Calculated properties

Q: What does vdW-DF3-opt1 give for Mg₂TeSe [P4/mmm, #123]?
A: The alloy formation enthalpy from the Fm-3m parent compounds MgSe and MgTe is 55.91 meV atom⁻¹.